When Ca2InAlSe5 (Cmc2_1) is calculated with r2SCAN+rVV10, the bulk modulus is 46 GPa.